{"compound": "PbHg2SeTe2", "space_group": "P3m1, #156", "method": "HLE17", "computed smallest direct gap [eV]": 0.525}
{"compound": "FeSnPb2O6", "space_group": "R3, #146", "method": "r2SCAN meta-GGA", "net magnetization [Bohr magnetons per atom]": 0.40}
{"compound": "Ag5Se2Cl", "space_group": "C2/m, #12", "method": "HSE06 hybrid DFT", "a-axis length [angstrom]": 7.031, "unit-cell parameter b [angstrom]": 7.158, "lattice parameter c [angstrom]": 8.033, "ρ [g/cm3]": 6.700, "mean nearest-neighbor separation [angstrom]": 2.619, "β angle of the conventional unit cell [°]": 116.1}
{"compound": "TaFe6Ga", "space_group": "P4/mmm, #123", "method": "DFT (PBEsol)", "volume per atom [Å³ per atom]": 12.0}
{"compound": "Mg4SSe3", "space_group": "Amm2, #38", "system": "(001) biaxial strain, ε = +3.6%", "method": "HSE06 hybrid DFT", "computed band gap [eV]": 3.42}
{"compound": "LaRuAl", "space_group": "C2/m", "method": "DFT (PBEsol)", "frequency of the lowest Γ-point optical mode (negative values denote imaginary frequencies) [1/cm]": 87.61}
{"compound": "Cs3K2AuBi2", "space_group": "R-3m, #166", "method": "DD-PBE0", "computed band gap [eV]": 0.88}
{"compound": "NdSb2O4Cl", "space_group": "P4/mmm, #123", "method": "BEEF-vdW", "volume per atom [Å³ per atom]": 16.9}
{"compound": "BaSr2CaSb2O", "space_group": "I4mm, #107", "method": "r2SCAN meta-GGA", "a-axis length [angstrom]": 4.987, "lattice parameter c [angstrom]": 17.68, "ρ [g/cm3]": 4.622, "mean nearest-neighbor separation [angstrom]": 2.833}
{"compound": "CoTi2S4", "space_group": "C2/m", "method": "DFT (PBEsol)", "formation energy per atom [eV/atom]": -1.28}
{"compound": "MgTaRh2", "space_group": "Fm-3m, #225", "method": "LAK", "electronic density of states near the Fermi level (within about 0.2 eV) [states/eV per atom]": 0.720, "avg. Fermi velocity vF [10⁵ m/s]": 3.326}
{"compound": "SrMgSb", "space_group": "I4/mmm", "system": "on the lattice of CaMgSb", "method": "HSE06 hybrid DFT", "computed band gap [eV]": 0.00}